First-principles data

According to r2SCANh, monoclinic N₆Ti₂Zn₃Zr (Cc, no. 9) has a net moment of 0.00 μB per atom.